Simulation summary

crystal & symmetry & system & functional & remark & result \\
\hline
cubic carbon (C) & Fd-3m, No. 227 & complex formed by a C self-interstitial and a C self-interstitial, lowest formation energy configuration for each q & hybrid DFT (HSE06) & - & charge-state -1 relaxation volume, Fermi level pinned to the valence band edge 20.7 Å^3; defect relaxation volume in charge state -1 at E$_F$ = E$_{CBM}$ 19.8 Å^3; lowest (most negative or least positive) strain derivative of the formation energy among defect orientations, (001) biaxial tension, charge state -1, Fermi level at the valence band maximum -1314 meV/%; maximum dE_f/dε over defect orientations for biaxial tensile strain in the (001) plane, q = -1, E$_F$ at the VBM -752 meV/%; strain derivative of the defect formation energy for uniaxial stress along [110] (tensile strain positive), charge state -1, E$_F$ at the VBM, minimum over defect orientations -779 meV/%; maximum strain derivative of the defect formation energy over orientations, uniaxial tension along [110], charge state -1, Fermi level at the VBM -244 meV/% \\
quartz-type germanium(IV) oxide & - & interstitial As, lowest-energy state along the hop path & DFT (r2SCAN) & a rival form or path lies close; not checked against measurements & charge-state +3 relaxation volume, Fermi level pinned to the valence band edge 9.0 Å^3; defect relaxation volume in charge state +3 at E$_F$ = E$_{CBM}$ 29.0 Å^3 \\